Calculated properties

We ran HISS on Tc on Hf's site in monoclinic HfO2 (P21/c) (net spin 3 μB at charge 0 and 2 μB at charge -1) (remark: the host also self-traps holes; such values missed their lab check) and found that its emission FWHM at 0 K for hole capture in charge state -1 is 0.56 eV.